{"formula": "Sr3Al2Si3", "sg": "Cmcm, orthorhombic", "xc": "r2SCAN meta-GGA", "n(Al 3p) per atom summed over filled states": 2.6, "occupied Al 3p band centre relative to EF [eV]": -2.84, "n(Si 3p) per atom summed over filled states": 3.5, "occupied Si 3p band centre relative to EF [eV]": -2.73}
{"formula": "La2RuIn3", "sg": "P6_3/mmc, hexagonal", "xc": "r2SCAN meta-GGA", "optical dielectric constant (real part, 633 nm)": 7.9, "imaginary part of the relative permittivity at 633 nm": 26}
{"formula": "V2Mo6Al", "sg": "C2/m, monoclinic", "xc": "r2SCAN meta-GGA", "reflectivity (450 nm) [%]": 59, "reflectivity (550 nm) [%]": 61, "reflectivity (633 nm) [%]": 63, "reflectivity (650 nm) [%]": 63}
{"formula": "Cs2CeFe2O6", "sg": "R-3m", "xc": "r2SCAN+U", "mn* parallel to the (001) plane [m_e]": 31, "effective electron mass in the c direction [m_e]": 20}